Computed values

[r2SCAN+rVV10] MgHg2S3 (Cmc21), (100) surface, ending in HgS over MgS: specific surface energy = 0.34 J/m²